Compound  Symmetry  System  Theory  Result
Nb2AsP  Cm  -3% uniaxial strain along [100]  r2SCAN  electronic density of states near the Fermi level (within about 0.4 eV) 0.238 states/eV per atom; energy difference ΔE with respect to the unstrained lattice 10.22 meV/atom; uniaxial stress σ (positive in tension) -6.468 GPa
monoclinic Ta2Pt2SSe7  #6  under biaxial strain of +0.75% in the (001) plane  PBE+D3(BJ)  electronic density of states near the Fermi level (within about 0.4 eV) 0.360 states/eV per atom; energy difference ΔE with respect to the unstrained lattice 1.022 meV/atom; average in-plane stress (tensile positive) 1.108 GPa
Hf3Si5C4Ge4  Pm  -  r2SCAN  electronic density of states near the Fermi level (within about 0.4 eV) 0.286 states/eV per atom
tetragonal antimony  #141  -  r2SCAN  electronic density of states near the Fermi level (within about 0.4 eV) 0.516 states/eV per atom